Calculated properties

gas-phase reaction ClOF⁻ → ClF⁻ + O | ωB97M-V//ωB97X-D3(BJ) (remark: not checked against measurements) | 0 K dissociation energy: 2.30 eV
gas-phase dissociative electron attachment e⁻ + GaMe(iPr) → Ga(iPr) + CH3⁻ | B2GP-PLYP-D3(BJ)//ωB97X-D3(BJ) (remark: not checked against measurements) | thermochemical threshold at 0 K: 1.46 eV
Si-Si oxidation in the SiH(SiH<sub>3</sub>)<sub>2</sub>-SiH<sub>3</sub> silicon cluster model by H<sub>2</sub>SO<sub>5</sub>(aq), microsolvated by 3 additional waters, 1 M etchant with its components preassociated, oxidation in a single step | B3LYP-D4/C-PCM (remark: this method missed its lab check) | Gibbs energy change at 25 °C on going from the structure at the foot of the ωB97M-V barrier to the one at its top: 109.5 kJ/mol
AlH<sub>2</sub>(hexafluoroacetylacetonato) on the (111) surface of copper, hfac: hexafluoroacetylacetonate | detailed balance with unit sticking on r2SCAN+rVV10//rev-vdW-DF2 (remark: the same calculation in rev-vdW-DF2 missed its lab check on binding energies; a bond is so stretched that an adsorbate may be little more than its pieces) | desorption rate constant at 200 °C, log10(k/s⁻¹): -2.0 | desorption rate constant at 300 °C, log10(k/s⁻¹): 1.4 | desorption rate constant at 400 °C, log10(k/s⁻¹): 3.9
O_Mo in MoSi<sub>2</sub>(110) (tetragonal, Mo/Si termination, site depth 2.3 Å), O moves off-site on relaxation | BEEF-vdW on rescaled rev-vdW-DF2 geometries (remark: the same calculation in rev-vdW-DF2 missed its lab check on pure metals) | E<sub>sub</sub> (O from H<sub>2</sub>O(g) − H<sub>2</sub>(g), Mo to Mo(s)): 3.84 eV | segregation energy relative to the equivalent site 4.6 Å below the surface (negative if this site is favored): -0.32 eV
gaseous CrO2, name: chromium dioxide | CCSD(T)//ωB97X-D3(BJ) (remark: not checked against measurements) | IE_v: 10.38 eV | vertical first electron affinity: 2.25 eV | adiabatic electron affinity: 2.44 eV
CsCl-type RuAl(110) / about 10 Å of melt-quenched Ti3SiN4 / CsCl-type RuAl(110) junction, lowest total energy among 3 small samples, stack order bottom → top, close-packed rows aligned parallel | r2SCAN meta-GGA (remark: a learned potential made the glass) | mean Bader partial charge of Ti in the interlayer: 1.81 e | mean Bader partial charge of N in the interlayer: -1.83 e | mean Bader partial charge of Si in the interlayer: 2.36 e
amorphous InGaZnO<sub>4</sub> (a-InGaZnO<sub>4</sub>), O atom (bonded to 1 In, 1 Ga and 2 Zn; to 1 Ga and 2 Zn without the defect; 2.89 Å from the defect) at interstitial H (charge -1; as H on metal; nearest metals Zn at 1.7 Å, Ga at 1.8 Å, Zn at 2.7 Å, Ga at 2.9 Å and Zn at 3.0 Å) | r2SCAN meta-GGA (remark: such values missed their lab check; a learned potential made the glass; usually not the lowest form at this charge) | C_Q(¹⁷O): 2.06 MHz | asymmetry η<sub>Q</sub> of the quadrupole coupling tensor: 0.49